Within optB88-vdW, HfTi2Ga (P4/mmm, No. 123) (remark: doubtful) is found to have an average vF of 2.241 10⁵ m/s.
CaAg2Sn (P4/mmm) was studied in GGA-PBEsol (remark: doubtful), where its average vF equals 8.483 10⁵ m/s.
Within rSCAN, Ti (P6/mmm) (+1.2% uniaxial strain along [1-100]) is found to have an average vF of 2.169 10⁵ m/s.
Ti2Rh (I4/mmm) (-1.2% biaxial strain in the (001) plane) was studied in SG4, where its average vF equals 4.328 10⁵ m/s, its energy relative to the unstrained structure equals 4.636 meV atom⁻¹ and its half-trace of the in-plane stress tensor (compression negative) equals -3.673 GPa.
RuPdGa2 (P4/mmm) was studied in MS1 (remark: doubtful), where its average vF equals 5.572 10⁵ m/s.
MgScZr (P3m1) was studied in r²SCAN (remark: doubtful), where its average vF equals 1.924 10⁵ m/s.
Within r²SCAN, LaNi2Ge (R-3m, No. 166) is found to have an average vF of 4.366 10⁵ m/s, a direction-averaged ωp of 4.813 eV, an in-plane Drude plasma frequency of 5.496 eV, a Drude plasma frequency for light polarized along c of 3.013 eV, a directionally averaged resistivity–mean free path product of 12.40 10⁻¹⁶ Ω m² and a ρλ figure of merit for basal-plane transport of 9.523 10⁻¹⁶ Ω m².
Within optB88-vdW, ZrZnAl2 (P4/mmm, No. 123) (remark: doubtful) is found to have an average vF of 7.966 10⁵ m/s.